DFT results

cubic RbPbRhF₆ (rubidium lead rhodium fluoride) (space group F4̄3m) (at 6 GPa) was studied in GLLB-SC (remark: doubtful: the differences between the cells may be largely numerical noise or rounding), where its mean electron mass equals 1.55 m_e.

Within PBEsol, monoclinic Sr₂LuBiO₆ (strontium lutetium bismuth oxide) (space group C2/m) (under biaxial strain of +0.8% in the (010) plane) (remark: doubtful) is found to have a mean electron mass of 0.47 m_e.